Calculated properties

| compound | case | theory | remark | result |
|---|---|---|---|---|
| tetragonal (P42/nmc) Hf0.5Zr0.5O2 with Ti on 9.38% of the cation sites | stress-free, one quasi-random Zr15Hf14Ti3O64 cell | LDA | the same calculation in r2SCAN+rVV10 missed its lab check | mean static dielectric constant at fixed strain 46.6; minimum principal static dielectric constant (clamped, constant strain) 19.6; intermediate principal low-frequency dielectric constant at constant strain, ionic plus electronic 55.4; maximum principal value of the clamped static dielectric tensor (constant strain) 64.7 |
| Ti(0001) at a terrace loading of 3.4 Br/nm² | etch step *TiBr + *Br → TiBr2(g) (the Ti is an adatom, and takes Br from the terrace), 1.19 nm² cell | RPBE//r2SCAN+rVV10 | not checked against measurements; its electronic state is in doubt; r2SCAN+rVV10's magnetism here may be an artefact | energy of reaction to the adsorbed products, desorption energy not included -0.08 eV |
| single Rh atom adsorbed on clean AlN(10-10) | - | transition-state theory on rev-vdW-DF2 with r2SCAN+rVV10's prefactor | the same calculation in r2SCAN+rVV10 missed its lab check on barriers | surface-diffusion hop rate per path, lowest-barrier direction, 25 °C 30000 s⁻¹; surface-diffusion hop rate per path, lowest-barrier direction, 100 °C 1.2e+06 s⁻¹; surface-diffusion hop rate per path, lowest-barrier direction, 250 °C 7.2e+07 s⁻¹; surface-diffusion hop rate per path, lowest-barrier direction, 400 °C 7.2e+08 s⁻¹ |
| (100) HfF4 | reaction Hf* + 4 F* + 3 Ga(NMe2)3(g) → Hf vacancy + HfF(NMe2)3(g) + 3 GaF(NMe2)2(g) at a top Hf atom (originally bonded to 6 F), 1.52 nm² cell | HSE06-D3(BJ)//r2SCAN+rVV10 | r2SCAN+rVV10 missed its lab check on which materials etch | overall ΔE per removed atom 4.45 eV |
| vacuum-separated HfO2 (100) slab containing 4 cation planes and constructed from the nonpolar orthorhombic structure (space group Pbcn) | indexed on a 4.9 × 5.7 × 5.2 Å cell, bare | HSE06 on r2SCAN+rVV10 geometries | this method missed its lab check; the k-mesh can miss a band edge | mean bulk-based ionization potential (IP) of the top and bottom surfaces 8.89 eV |
| α-cristobalite SiO2(101) with 4.9 Si-H per nm² | etch step (*O)3SiH + HF(g) → (*O)2SiHF + *OH (HF breaking the Si-O back bond), 1.63 nm² cell | HSE06-D3(BJ)//r2SCAN+rVV10 with a ωB97M-V cluster correction | r2SCAN+rVV10 missed its lab check on barriers | Ea (from the adsorbed state) 1.20 eV; ETS (relative to separated reactants) 0.93 eV; energy barrier for the reverse reaction 0.84 eV |
| amorphous Ga-Zn oxide (Ga:Zn = 1:5) | Ga atom (neighbours O at 1.84, 1.85 and 1.88 Å; nearest metal Zn at 2.83 Å; 1.7 Å from the defect) with the most spin in its sphere at an O vacancy holding one H (charge 0; as H on metal; the missing O was bonded to 1 Ga and 3 Zn; nearest metals Ga at 1.7 Å, Zn at 2.0 Å, Zn at 2.0 Å, Zn at 2.2 Å and Zn at 3.1 Å) | HSE06 on r2SCAN geometries | not checked against measurements; a learned potential made the glass; this method's Ga and In couplings were 30 to 70% too small in two measured radicals; the isotropic part lacks core polarization; this form is never the stable one in HSE06 | ⁶⁹Ga isotropic hyperfine coupling constant 1610 MHz; principal value of A(⁶⁹Ga) with the smallest magnitude 1541 MHz; intermediate-magnitude principal component of the gallium-69 hyperfine interaction 1543 MHz; principal value of A(⁶⁹Ga) with the largest magnitude 1747 MHz |
| the gas-phase dissociative ionization e⁻ + ReOF → ReF + O⁺ + 2 e⁻ | - | r2SCAN-D4//ωB97X-D3(BJ) | not checked against measurements; a ground state's spin is unsure | reaction threshold energy from thermochemistry at 0 K 20.84 eV |
| SiH4 over Pt(111) partly covered by a (2×2) O adlayer of one-quarter monolayer in fcc threefold hollows | coverage 0.94 per nm², intact | vdW-DF2 | not checked against measurements; at best metastable, as a reacted form is lower in r2SCAN+rVV10 | E_slab+ads − E_slab − E_ads,free -0.35 eV |
| acetic acid adsorbed on Si(110), with one H on each top Si atom | coverage 0.80 per nm², intact | r2SCAN+rVV10 | at best metastable, as a reacted form is lower in r2SCAN+rVV10 | adsorbate net charge from Bader analysis -0.02 e; adsorption-induced vacuum level shift -0.16 eV |
| amorphous In-Ga-Zn oxide (In:Ga:Zn = 1:3:2) | O atom (neighbours Ga at 1.86 Å (which has 3 O), Ga at 1.88 Å (4 O), In at 2.23 Å (5 O); 3.09 Å from the defect) at an O vacancy (charge +1; the missing O was bonded to 1 In, 1 Ga and 1 Zn; nearest metals Ga at 1.7 Å, Zn at 2.0 Å, In at 2.5 Å, Ga at 3.1 Å and In at 3.4 Å) | LAK on r2SCAN geometries | not checked against measurements; a learned potential made the glass; this form is never the stable one in HSE06 | isotropic component of the ¹⁷O hyperfine tensor -53.1 MHz; smallest-magnitude principal component of the oxygen-17 hyperfine interaction -38.9 MHz; intermediate-magnitude principal value of the ¹⁷O hyperfine tensor -39.4 MHz; ¹⁷O hyperfine tensor eigenvalue of greatest magnitude -81.0 MHz |
| In-Ga-Zn oxide (amorphous, 10:1:1 metal atomic ratio) | O atom (bonded to 3 In and 1 Zn at 1.98 to 2.39 Å), defect-free, quenched sample 1 | r2SCAN with semicore states | such values missed their lab check; a learned potential made the glass | C_Q(¹⁷O) -2.16 MHz |